| Crystal | Case | Theory | Remark | Result |
|---|---|---|---|---|
| gas-phase dissociative electron attachment e⁻ + Co(acac)3 → Co(acac)2⁻ + acac | acac: acetylacetonato | B2GP-PLYP-D3(BJ)//ωB97X-D3(BJ) | not checked against measurements; a ground state's spin is unsure; spin-contaminated; an electronic state is unsure | E$_{th}$ (thermochemical, 0 K) 2.49 eV |
| an isolated pair of neutral H and Ti atoms | lowest electronic state found, spin-unrestricted | scalar-relativistic r2SCAN | - | N$_α$ − N$_β$ at R = 0.05 Å 5; N$_α$ − N$_β$ at R = 0.07 Å 5; N$_α$ − N$_β$ at R = 0.1 Å 5; N$_α$ − N$_β$ at R = 0.125 Å 5; N$_α$ − N$_β$ at R = 0.15 Å 5; N$_α$ − N$_β$ at R = 0.2 Å 3 |
| slab of Ge(111) whose top-layer atoms are each capped with one Cl | etch step (*Ge)3GeCl + HF(g) → (*Ge)2GeClF + *GeH (HF breaking the Ge-Ge back bond), A$_{cell}$ = 1.25 nm² | r2SCAN+rVV10 | - | interatomic distance between the newly bonded Ge and F atoms in the product 1.76 Å; interatomic distance between the newly bonded Ge and H atoms in the product 1.55 Å |
| Si(001)-(2×1):H at an in-plane strain of +3.0% | reaction SiH4(g) + H* → SiH3* + H2(g) (exchange with a surface group; the molecule's Si atom gives one of its own H atoms to the leaving group, and takes the surface's) at a surface Si atom, in-plane supercell area 2.51 nm² | HSE06-D3(BJ)//r2SCAN+rVV10 | not checked against measurements | energy of adsorption before reaction, with negative values for bound states -0.31 eV; overall reaction energy, from separated reactants to separated products -0.27 eV; reaction energy to the adsorbed product state, referenced to the separated reactants, before desorption -0.30 eV; product desorption energy 0.02 eV |
| clean (100) surface of TiN | reaction [C5H7O2]* + Mo(PhEt)2 → [C5H7O2]Mo(PhEt)* + PhEt (Mo(PhEt)2 = bis(ethylbenzene)molybdenum) at a full inhibitor layer of acetylacetone (enol) (bound by Hacac → C5H7O2* + ½ H2; 3.4 per nm²), 1.78 nm² supercell, gas pressure 10 Pa | transition-state theory on r2SCAN+rVV10 | not checked against measurements; a higher saddle may lie on the way; from a constrained structure, not a true saddle; with estimated vibrations | Arrhenius activation energy referenced to the adsorbed state at 250 °C 4.18 eV; log10 of the attempt frequency for reaction from the adsorbed state in s⁻¹ at 250 °C 12.8; base-10 logarithm of the unimolecular rate constant from the adsorbed state in s⁻¹ at 250 °C -27.4; log10 of the fraction of impinging molecules that react at 250 °C -40.5 |
| gaseous RhS | name: rhodium monosulfide | ωB97M-V//ωB97X-D3(BJ) | not checked against measurements | vertical ionisation energy (VIE) 8.33 eV; IE_ad 8.28 eV; vertical EA 1.58 eV; adiabatic electron affinity (EA_a) 1.61 eV; VDE of the anion 1.63 eV |
| pair of neutral Ti and Pt atoms in vacuum | lowest electronic state found, relative to the separated-atom limit | scalar-relativistic r2SCAN | not checked against measurements; r2SCAN's free Ti atom has a configuration that isn't the lowest in CCSD(T); lacks spin-orbit coupling, which matters here | interaction energy at a separation of 1 Å 141.2 eV; interaction energy at a separation of 1.1 Å 85.19 eV; interaction energy at a separation of 1.2 Å 50.95 eV; interaction energy at a separation of 1.3 Å 29.48 eV; interaction energy at a separation of 1.4 Å 15.76 eV; interaction energy at a separation of 1.5 Å 7.240 eV |
| bare Mo(110) | reaction Mo(MeCp)(CO)2(NO) → O* + C8H7MoNO2* (Mo(MeCp)(CO)2(NO) = dicarbonyl(methylcyclopentadienyl)(nitrosyl)molybdenum) at a full inhibitor layer of acetic acid (bound by AcOH → C2H3O* + O* + ½ H2; 3.9 per nm²), 1.54 nm² cell, gas at 10 Pa | transition-state theory on rev-vdW-DF2//r2SCAN+rVV10 | not checked against measurements; from a constrained structure, not a true saddle; with estimated vibrations | common logarithm of the net per-site reaction rate in s⁻¹ at 150 °C, competition from other reactions ignored 4.2; common logarithm of the net per-site reaction rate in s⁻¹ at 250 °C, competition from other reactions ignored 4.2; common logarithm of the net per-site reaction rate in s⁻¹ at 350 °C, competition from other reactions ignored 4.1 |
| ZnO:Y (P63mc, [Y] = 2.6×10²¹ cm⁻³, 6.25% of Zn sites) | periodic doping, neutral charge state, lattice vectors held at pristine r2SCAN values, 3m symmetry at the dopant | r2SCAN | not checked against measurements | mean NN distance d$_{NN}$ of Y 2.115 Å; shortest Y nearest-neighbor distance 2.106 Å; longest first-neighbour distance around the yttrium atom 2.140 Å; Y off-centering distance 0.05 Å; mean NN distance d$_{NN}$ of the replaced atom (undoped host) 1.973 Å |
| Ta guest atoms at the symmetric (10-11)[1-210] tilt boundary of hcp Ru | sitting substitutionally on Ru positions, solute excess counted as 1.52 solute atoms per nm² | r2SCAN + Landauer transport | this method missed its lab check on pure metals' clean boundaries; may not be converged | increase in resistance-area product over the clean boundary 0.074 fΩ m²; RA 0.358 fΩ m²; electron reflection coefficient R (mean) 36.8 %; area-normalized Landauer conductance 1.027 ×10¹⁵ S/m² |
| monoclinic ZrO$_2$(001)/amorphous SiO$_2$ stack | O atom (bonded to 1 Si at 1.60 Å and 1 Zr at 2.01 Å with an angle of 147°; 1.3 Å into the amorphous SiO2 from the interface) in a stack | HSE06 | one small model of the interface | O IAO charge (ground state) -0.86 e |
| Cl on O's site in amorphous In-Ga oxide (In:Ga = 1:2) | at an O site originally bonded to Ga at 1.84 Å, Ga at 1.88 Å, In at 2.17 Å | DD-PBE0 | a learned potential made the glass; not checked against measurements; one site in one model; includes a lasting rearrangement of the glass | (+/-) CTL below the CBM -0.16 eV |